Computed values

SOGGA gives neutral H in an interstitial position in CaScPt₂Al in I4̄m2 (25-atom simulation cell) an electronic density of states near the Fermi level (within about 0.4 eV) of 0.535 states/eV per atom.
HSE06 hybrid DFT gives a neutral Kr interstitial in KInH in R-3m (24-atom cell) a calculated occupied-unoccupied gap of 0.000 eV.
r2SCAN+rVV10 predicts that the (010) surface of Rb₂NaMnO₄ in P2₁/m (14.9 Å thin film) has a magnetization M of 0.25 Bohr magnetons per atom.
r2SCAN meta-GGA predicts that Cd₆SnSi₅P₉As₃ in P1 (mid pair) has a defect–defect interaction energy (negative if attractive) of -0.075 eV.
TASK predicts that W on the Cd site in NaCl-type cadmium sulphide (1 out of 16) (remark: doubtful: the moment doesn't fit the electron count, so bands are partly filled on this k-mesh) has a net μ_spin per cell of 3.778 μ_B and a maximum local spin moment of 2.201 μ_B.
HSE06 hybrid DFT predicts that a (10-10) film of Sc3Ru2NiSn3 (about 13 Å thick (on the ordered crystal's own axes), with Hf for the outermost Sc) has a calculated E_gap of 0.00 eV.
r2SCAN meta-GGA gives a (100)-cut slab of BaAuSn (thickness ≈ 10 Å, indices referred to the ordered cell) an electronic density of states near the Fermi level (within about 0.2 eV) of 0.355 states/eV per atom.
DFT-LDA gives Sc₄PdAu₂Ga in R3̄m an electronic density of states near the Fermi level (within about 0.4 eV) of 0.781 states/eV per atom.
DFT (PBEsol) predicts that a (0001)-cut slab of Cu₃Si (tricopper silicide) (slab thickness of about 8 Å) has a lattice parameter a of 5.127 Å, a mean nearest-neighbor separation of 2.494 Å and a z_max − z_min of the atomic positions of 6.165 Å.
r2SCAN meta-GGA predicts that Hf substituting for Sb in AuSbS2 in P-1 (1 in 8) has a calculated largest E_g near the Fermi energy of 0.408 eV and a calculated occupied-unoccupied gap of 0.000 eV.
vdW-DF2 gives the (001) surface of Nb₄SbSe₈ in F4̄3m (5.3 Å thin film) an electronic density of states near the Fermi level (within about 0.2 eV) of 0.858 states/eV per atom.
DFT (PBEsol) predicts that the neutral Ge vacancy in CaPdRhGe₂ in I4̄m2 (vs. pure elements, 25 atoms/cell) has a formation energy of 2.20 eV.